1. AsCoV (F-43m): OFR2 net magnetic moment 0.3 μB/atom
2. AgH4Li3 (Pmn21): HSE06+D3 net magnetic moment 0.0 μB/atom
3. La3Lu5Pd4 (Pm): r2SCAN bulk modulus 62 GPa
4. Na2NiO4Pb (P4122), temperature: 300: Boltzmann equation in PET-OMat, on a structure that the potential relaxed and DFT didn't (remark: without scattering by spins) lattice thermal conductivity along b at 300 K by the Boltzmann equation in a learned potential 3.58 W/(m K), lattice thermal conductivity along c at 300 K by the Boltzmann equation in a learned potential 3.46 W/(m K)
5. Mg7Pb25S24Se8 (R3m): r2SCAN+rVV10 density 6.97 g/cm³, cohesive energy 3.74 eV/atom
6. AsGa7N8 (Cmc21), carriers: electrons: HSE06 electron mass in HSE06, in the lightest direction 0.26 mₑ, assured density-of-states mass of the electrons in HSE06 1.56 mₑ, complexity factor of the electrons in HSE06 3.7, assured complexity factor of the electrons in HSE06 3.7, least vertical distance from the electrons' band to the next, near its edge, in HSE06 0.30 eV, least vertical distance from the electrons' band to the next, near its edge, in HSE06, up to 5 eV 0.30 eV
7. B4HfSc (Immm), spin-orbit: if heavy: the Boltzmann equation for a metal (on r2SCAN's electron-phonon coupling, with PBEsol's spin-orbit correction) phonon-limited resistivity at 300 K in r2SCAN, with any correction for spin-orbit coupling 6.92 μΩ cm, phonon-limited resistivity at 300 K along the best direction in r2SCAN, with any correction for spin-orbit coupling 6.82 μΩ cm, ratio of the highest to the lowest resistivity by direction in r2SCAN, with any correction for spin-orbit coupling 1.04, mean free path of electrons at 300 K in r2SCAN, with any correction for spin-orbit coupling 20.7 nm, Drude lifetime of the electrons at 300 K in r2SCAN, with any correction for spin-orbit coupling 24.4 fs, resistivity at 300 K of a square wire 8 nm wide in r2SCAN, with any correction for spin-orbit coupling 17.4 μΩ cm
8. tantalum disulphide (P21/m): rev-vdW-DF2 net magnetic moment 0.0 μB/atom
9. AgIn2NaSe4 (P2/c), (121)-oriented surface: r2SCAN+rVV10 surface energy 0.5 J/m2
10. indium(II) sulfide (P63mc): HSE06 theoretical band gap 1.6 eV; vs observed: InS (orthorhombic, Pnnm): band gap 1.9 eV
11. ScTa3S6 (R32): r2SCAN Debye mean of the sound speeds 2.99 km/s, highest sound speed in any direction 5.58 km/s, lowest sound speed in any direction 1.99 km/s, acoustic impedance of a polycrystal 33.9 MRayl, least lattice thermal conductivity at 300 K by Cahill's model 0.75 W/(m K)
12. Ag3In2Mg4Sc (P4/mmm): r2SCAN (remark: the magnetic order is undecided) net magnetic moment 0.0 μB/atom
13. InPSi2 (P21): r2SCAN+rVV10 lowest optical vibration at Γ 70 cm⁻¹, highest vibration at Γ, with the longitudinal shift 490 cm⁻¹, polar coupling factor 1/ε∞ − 1/ε0 0.0095
14. MgNi (P4/mmm): r2SCAN density 5.04 g/cm³, energy above competing phases 59 meV/atom, cohesive energy 3.27 eV/atom, states at Fermi level 0.36 per eV per atom
15. B16CaDy3Mn4 (Pm): r2SCAN (remark: 4f moments left out) largest atomic moment 2.10 μB, magnetisation 0.01 T, size of the spin polarisation at Fermi level 8 %, lead of parallel spins over the best other order -28 meV per magnetic atom
16. AgCdGa6Te10 (C2): r2SCAN+rVV10 volume 31 Å³/atom
17. AlLiS4Si (C2221): r2SCAN+rVV10 density 2.11 g/cm³, energy above competing phases 41 meV/atom, cohesive energy 4.33 eV/atom
18. As2S3Si3 (Imm2): r2SCAN+rVV10 volume 22 Å³/atom
19. Bi2SiTe4 (R-3m): HSE06+D3 formation energy -0.1 eV/atom
20. Ca2CuNi2O12V3 (P21/c): r2SCAN+U largest atomic moment 1.70 μB, magnetisation 0.00 T, lead of parallel spins over the best other order -4 meV per magnetic atom
21. HfN4TaTi2 (P-6m2): r2SCAN spread of the superconducting gap over the Fermi surface in r2SCAN 42 %, coherence length without defects in r2SCAN 47 nm, London penetration depth without defects 71 nm, product of λ and the phonons' mean square energy in r2SCAN 1000 meV², logarithmic mean energy of the phonons that couple in r2SCAN 29.4 meV
22. Ag4CdP12 (P21/c), temperature: 300: HSE06 share of the heat-carrying phonons' scattering that is by four-phonon collisions at 300 K by the Boltzmann equation in HSE06 19.0 %, free path beyond which half of the heat is carried at 300 K by the Boltzmann equation in HSE06 4.0 nm
23. Ge2Ru2Sc (P4/nmm): r2SCAN density 7.66 g/cm³, energy above competing phases 176 meV/atom, cohesive energy 5.32 eV/atom, states at Fermi level 0.59 per eV per atom
24. Ag2Al2STe3 (C2): r2SCAN+rVV10 lattice thermal conductivity along a at 300 K by the Boltzmann equation in r2SCAN 0.98 W/(m K), lattice thermal conductivity along b at 300 K by the Boltzmann equation in r2SCAN 1.01 W/(m K), lattice thermal conductivity along c at 300 K by the Boltzmann equation in r2SCAN 0.98 W/(m K), free path beyond which half of the heat is carried at 300 K by the Boltzmann equation in r2SCAN 20.9 nm, mean lattice thermal conductivity with one isotope of each element at 300 K by the Boltzmann equation in r2SCAN 0.95 W/(m K), share of the heat-carrying phonons' scattering that is by four-phonon collisions at 300 K by the Boltzmann equation in r2SCAN 25.2 %
25. Mn2O6Ti (P42/mnm): r2SCAN+U formation energy -2.3 eV/atom
26. La2O11Ti4 (P63): HSE06, on the structure from r2SCAN, of the electrons alone, at long wavelengths birefringence in HSE06 0.080, refractive index in HSE06 2.290
27. Mg15NiO16 (P4/mmm): r2SCAN+U formation energy -2.9 eV/atom
28. Mo3Ir (Pm-3n): PBEsol formation energy -0.1 eV/atom
29. Cs2Se2S (Pmn21), temperature: 300: Boltzmann equation in r2SCAN mean lattice thermal conductivity in r2SCAN at 300 K 0.41 W/(m K), lattice thermal conductivity in its worst direction at 300 K by the Boltzmann equation in r2SCAN 0.37 W/(m K), ratio of the best direction's lattice thermal conductivity to the worst's at 300 K by the Boltzmann equation in r2SCAN 1.20, mean width of the phonons, as a share of their frequency, at 300 K by the Boltzmann equation in r2SCAN 6.20 %, share of the lattice thermal conductivity that is tunnelling between modes at 300 K by the Boltzmann equation in r2SCAN 27.00 %
30. In3P4Tl (P-43m), temperature: 300: Boltzmann equation in r2SCAN+rVV10 mean lattice thermal conductivity in r2SCAN with dispersion forces at 300 K 21.3 W/(m K), lattice thermal conductivity in its worst direction at 300 K by the Boltzmann equation in r2SCAN 21.28 W/(m K), ratio of the best direction's lattice thermal conductivity to the worst's at 300 K by the Boltzmann equation in r2SCAN 1.00, mean width of the phonons, as a share of their frequency, at 300 K by the Boltzmann equation in r2SCAN 0.29 %, share of the lattice thermal conductivity that is tunnelling between modes at 300 K by the Boltzmann equation in r2SCAN 0.53 %
31. La4O (Pm-3m): r2SCAN+rVV10 volume 28 Å³/atom
32. AgHgInS3SeZn (Pc): TASK theoretical excess of the least direct gap over the band gap in TASK 0.00 eV